Calculated properties

the pre-reaction complex of the gas-phase reaction WCl$_5$ + SiH(OSiH$_3$)$_3$ → WHCl$_4$ + SiCl(OSiH$_3$)$_3$ (doublet; second reactant: a molecular model of a hydride; surface modeled: silica) was studied in r2SCAN-D4//ωB97X-D3(BJ) (remark: not checked against measurements; strong spin-orbit coupling is left out), where its enthalpy at 298 K relative to the separated reactants equals -44.4 kJ/mol. the O-site N dopant in amorphous InGaZnO (In/Ga/Zn = 10/1/1) (at an O site originally bonded to Zn at 2.03 Å, In at 2.13 Å, In at 2.16 Å, In at 2.37 Å) was studied in r²SCAN (remark: a learned potential made the glass; not checked against measurements, and a related check on crystals missed; one site in one model), where its reaction energy of filling the O vacancy (negative if favourable) (from ½N2, charge 0 when empty and -1 when filled, Fermi level at the conduction band minimum) equals 0.95 eV and its reaction energy of filling the O vacancy (negative if favourable) (from ½N2, charge +2 when empty and -1 when filled, Fermi level at the conduction band minimum) equals 1.66 eV. A C atom (bonded to H, O and 2 C) of intact adsorbed AlMe2(OiPr) on half-monolayer (2×1) phase of O in triply coordinated sites on Mo(110) (coverage 0.89 per nm²) was studied in RPBE ΔSCF on r2SCAN+rVV10 geometries (remark: its lab check passed, but had no case like this; at best metastable, as a reacted form is lower), where its core-level C 1s binding energy (from the Fermi level, calibrated to one measured line) equals 286.07 eV. a bilayer of MoSSe (S-Mo-Se from the bottom) on MoSSe (Se-Mo-S from the bottom) sliding from AbA BcB to AbA CaC stacking (sites lettered from the bottom, anions in capitals) was studied in LDA (remark: not checked against measurements), where its lattice constant (fixed at the lone layer's) equals 3.182 Å, its change in the electrostatic potential step (vacuum above minus below) equals 202.1 mV, its switchable 2D polarization (half the magnitude of the change in the vertical dipole per area) equals 0.895 pC/m, its sliding barrier equals 21.28 meV per unit cell, its sliding barrier per area equals 2.428 meV/Å² and its peak interlayer shear stress equals 678 MPa. Within PBEsol + Boltzmann transport with a constant mean free path, Bi2Te3-type In2Te3 (space group R-3m) (r2SCAN structure) (remark: the same calculation in r2SCAN missed its lab check; without dispersion, so weakly bound layers or chains may lie too far apart; so anisotropic that a polycrystal's value can lie far from the mean) is found to have an apparent carrier density from the size of the mean Hall coefficient at 295 K of 1.09 ×10²² cm⁻³ and a Hall mobility at 295 K per nm of mean free path of 1.21 cm²/(V s). gaseous Mo(PhEt)(CO) (name: carbonyl(ethylbenzene)molybdenum) was studied in B2GP-PLYP-D3(BJ)//ωB97X-D3(BJ) (remark: not checked against measurements), where its vertical ionization energy equals 6.58 eV, its adiabatic ionization energy equals 6.42 eV, its adiabatic electron affinity equals 0.84 eV and its anion vertical detachment energy equals 1.05 eV. Within r2SCAN+rVV10, the reaction SiH2Cl2(g) → SiHCl2* + H* (dissociative adsorption; SiHCl2 goes to the Ge atom and H to the Si atom) at the two atoms of one dimer (bare Si and bare Ge) on clean Si0.75Ge0.25(001)-2×1, strained to the lattice of Si (−1.0%) (2.36 nm² cell) (remark: this method missed its lab check on barriers; one random arrangement of the alloy) is found to have an activation barrier (from the adsorbed state) of 0.43 eV, a transition-state energy (relative to the separated reactants) of -0.05 eV, a reverse barrier of 2.05 eV and an overall barrier (largest rise from any state to a later one) of 0.43 eV. Within HSE06-D3//r2SCAN+rVV10, propene adsorbed on α-cristobalite SiO2(101) with 4.9 single silanols per nm² (coverage 0.61 per nm², intact) (remark: the same calculation in r2SCAN+rVV10 missed its lab check) is found to have an adsorption energy (negative if bound) of -0.49 eV. Within LAK on r2SCAN geometries, an O atom (bonded to 2 In and 1 Ga at 1.83 to 2.18 Å) in amorphous indium gallium oxide with an atomic In:Ga ratio of 3:1 (defect-free, quenched sample 1) (remark: such values missed their lab check; a learned potential made the glass) is found to have a quadrupole coupling C_Q of ¹⁷O of 4.20 MHz. Rh$_3$Pb$_2$S$_2$ (space group R-3m) (r2SCAN structure) was studied in PBEsol + Boltzmann transport with a constant relaxation time (remark: the same calculation in r2SCAN missed its lab check on Hall coefficients for a constant mean free path), where its ordinary weak-field Hall coefficient at 295 K (negative if electron-like) (field along a) equals -6.09 ×10⁻¹⁰ m³/C, its ordinary weak-field Hall coefficient at 295 K (negative if electron-like) (field along c) equals -0.489 ×10⁻¹⁰ m³/C and its ordinary weak-field Hall coefficient at 295 K (negative if electron-like) (averaged over directions) equals -4.23 ×10⁻¹⁰ m³/C. Within r²SCAN, H hopping between interstitial positions in wolfram (space group Im-3m) (at the highest saddle for diffusion in three dimensions, H next to 3 W) (remark: rough, from a coarse k-mesh) is found to have a relaxation volume of 2.9 Å³. Within HSE06, O_i in amorphous In$_2$O$_3$ (at a site where it rests at charge 0 as a peroxide ion, with O bonded to In at 2.23 Å, In at 2.31 Å, In at 2.49 Å, and O bonded to In at 2.16 Å, In at 2.43 Å) (remark: a learned potential made the glass; not checked against measurements, and a related check on crystals missed; the RPA puts such levels lower in energy; one site in one model) is found to have a transition level below conduction band (0/-2) of 0.43 eV. An ordered monolayer of the alkyne C20H38 (Si-H* + R-C≡CH → Si-CH=CHR*, R = octadecyl) on H-terminated Si(100)-(2×1) (one H per dimer atom) (3.38 molecules per nm², 2 per cell) was studied in r2SCAN+rVV10 on rev-vdW-DF2 geometries (remark: this kind of calculation missed its lab check; such changes were mostly too negative), where its change in work function on coating (the step in the vacuum level, with no band bending) equals -0.87 eV. An F atom (bonded to 3 Cu of the surface; one of 2 alike) of reacted XeF2 (split into Xe (with no bond to the surface) and 2 × F (on Cu)) on pristine Cu(111) (coverage 1.14 per nm²) was studied in RPBE ΔSCF on r2SCAN+rVV10 geometries (remark: its lab check passed, but had no case like this; other products may be lower), where its core-level F 1s binding energy (from the Fermi level, calibrated to one measured line) equals 683.08 eV. Within HSE06 on r2SCAN geometries, a Zn atom (bonded to 6 O at 2.05 to 2.40 Å) in amorphous In-Ga-Zn oxide (In:Ga:Zn = 4:1:1) (defect-free, quenched sample 2) (remark: such values missed their lab check; a learned potential made the glass) is found to have a quadrupole coupling C_Q of ⁶⁷Zn of 14.1 MHz. wurtzite-type AlN with magnesium substituted on 12.5% and germanium on 12.5% of the cation sites (stress-free, one quasi-random Al36Mg6Ge6N48 cell) was studied in HSE06, where its longitudinal sound speed along c at open circuit equals 10.16 km/s. Within DLPNO-CCSD(T)/CBS//B3LYP-D4 plus ωB97M-V/SMD solvation, the aqueous reaction H2O + Si(OH)3(C(SiH3)3) → Si(OH)4 + SiH3(CH(SiH3)2) (undissociated molecules at 1 mol/L in pure water, no explicit solvent) (remark: checked against only a few measurements) is found to have a Gibbs energy of reaction at 25 °C of -89.4 kJ/mol. Within r2SCAN + Landauer transport, the Zn-decorated (11-23)[1-100] symmetric tilt grain boundary in hcp Ru (substituting for Ru, 1.21 solute atoms per nm²) (remark: this method missed its lab check on pure metals' clean boundaries; may not be converged) is found to have a specific resistance added to the clean boundary's of -0.002 fΩ m², a specific resistance of 0.648 fΩ m², a mean electron reflection probability of 53.0 % and a Landauer conductance per area of 0.8186 ×10¹⁵ S/m². single-layer ZrSe$_2$ stacked on polar single-layer In$_2$S$_3$ with the α-In$_2$Se$_3$ structure (1×1 on 1×1 cells, the polar layer strained to fit, as the polar layer's dipole switches from away from ZrSe2 to toward it) was studied in r2SCAN+rVV10 (remark: not checked against measurements), where its change in energy equals 0.60 meV/Å², its change in the valence band offset (ZrSe2's edge minus the polar layer's) equals -1.635 eV and its change in the mean electrostatic potential at ZrSe2's atoms relative to the polar layer's equals 1.601 V. Within LAK on r2SCAN geometries, an In atom (bonded to 5 O; 3.55 Å from the defect) at an O vacancy holding one H (charge +1; as H on metal; the missing O was bonded to 2 In and 1 Zn; nearest metals In at 1.9 Å, In at 2.2 Å, Zn at 3.0 Å, Ga at 3.2 Å and In at 3.7 Å) in In-Ga-Zn oxide (amorphous, 3:1:1 metal atomic ratio) (remark: such values missed their lab check, which had only other elements; a learned potential made the glass; includes a lasting rearrangement of the glass) is found to have a quadrupole coupling C_Q of ¹¹⁵In of 307 MHz. Within r²SCAN, H_i in a-In-Zn-O (In:Zn = 2:1) (charge -1, with H bonded to Zn at 1.74 Å, In at 1.85 Å, and 2.65 Å from the nearest O) (remark: a learned potential made the glass; this method's wavenumbers just missed their lab check) is found to have a highest harmonic wavenumber of H of 1446 cm-1 and a Bader charge of H of -0.40 e. Within PBEsol, the Σ9 (111)/(-1-15)[1-10] asymmetric tilt grain boundary in rock-salt ZrN (remark: not checked against measurements) is found to have a work of separation of 2.80 J/m². CaNi$_2$Si$_2$ (space group I4/mmm) ((110) top surface, current in that plane and perpendicular to [1-11], single crystal with fully diffuse surfaces) was studied in r2SCAN + a Boltzmann size-effect model (remark: not checked against measurements; its bulk resistivity comes from a calculation that missed its lab check), where its thin-film resistivity at 295 K (5 nm thick) equals 20.4 μΩ cm, its thin-film resistivity at 295 K (10 nm thick) equals 16.8 μΩ cm and its thin-film resistivity at 295 K (20 nm thick) equals 14.9 μΩ cm. Within PBEsol at r2SCAN's lattice, the (H$_{\mathrm{i}}$ + O$_{\mathrm{As}}$) complex in zinc-blende aluminium arsenide (space group F-43m) (charge 0, Cs symmetry, local vibrational mode: the 3rd highest of 10 found about its light atoms, a bend or wag of H across its bonds to Al and Al) (remark: further local modes may be missing) is found to have a harmonic wavenumber (64-site cell, one k-point) of 563 cm-1.